Calculated properties

LiAgCO₃ (P1), P1 atomic arrangement with 50% mixed pairs by GGA-PBEsol → calculated density 4.152 g/cc, mean nearest-neighbor separation 1.541 angstrom, cell parameter a 5.258 angstrom, length of lattice vector b 6.159 angstrom, lattice parameter c 9.264 angstrom